DFT results

We ran r2SCAN+rVV10 on Sr8O7 in P4/mmm, tetragonal and found that its surface energy of the lowest termination of the easiest face is 0.56 J/m². When V36Au12C25 in Cm is calculated with r²SCAN, the volume is 11.4 Å³ per atom.